r2SCAN+rVV10 run on amorphous GeO2, reaction Ge-O + HCl → Ge-Cl + H-O of one molecule with one Ge-O bond, at one 1.75 Å bond picked for a low transition state, with the attacked Ge bonded to 4 O, and the leaving O to 2 Ge at an angle of 128° to the bond (remark: barely checked against measurements; a learned potential made the glass; other bonds change too; probably about 0.2 eV too low, to judge by coupled cluster on molecules; the highest of 2 saddles; a higher saddle may lie on the way) finished: transition-state energy (relative to the free gas and the empty glass) = -0.05 eV, activation barrier (from the molecule's lowest state beside the bond) = 0.43 eV
PBE0-D3(BJ) on r2SCAN+rVV10 geometries run on Si-rich hydrogenated amorphous silicon nitride (a-SiN:H, 13 at.% H, Si52N56H16 supercell), reaction Si-H + HBr → Si-Br + H2 of one molecule with one Si-H bond, one 1.48 Å bond chosen for a low-energy saddle point, first coordination shell 1 H + 3 N around the attacked Si and 1 Si around the leaving H (remark: barely checked against measurements; the glass is a bond-switching model; probably about 0.2 eV too low, to judge by coupled cluster on molecules) finished: transition-state energy (relative to the free gas and the empty glass) = 0.51 eV, activation barrier (from the molecule's lowest state beside the bond) = 1.02 eV
r2SCAN+rVV10 run on organosilicate glass (SiCOH) with one methyl group to each Si (modelled as Si22C22O33H66), reaction Si-O + H2S → Si-SH + H-O of one molecule with one Si-O bond, at one 1.63 Å bond picked for a low transition state, with the attacked Si bonded to 3 O and 1 C, and the leaving O to 2 Si at an angle of 132° to the bond (remark: barely checked against measurements; the glass is a bond-switching model; probably about 0.2 eV too low, to judge by coupled cluster on molecules) finished: transition-state energy (relative to the free gas and the empty glass) = 1.36 eV, activation barrier (from the molecule's lowest state beside the bond) = 1.77 eV
r2SCAN on r2SCAN+rVV10 geometries run on amorphous GeS2, reaction S-S + CH3OH → S-OCH3 + H-S of one molecule with one S-S bond, at one 2.06 Å bond picked for a low product, with the attacked S bonded to 1 S and 1 Ge, and the leaving S to 1 S and 1 Ge at an angle of 95° to the bond (remark: barely checked against measurements; a learned potential made the glass; probably about 0.2 eV too low, to judge by coupled cluster on molecules; the highest of 2 saddles) finished: transition-state energy (relative to the free gas and the empty glass) = 3.17 eV, activation barrier (from the molecule's lowest state beside the bond) = 3.24 eV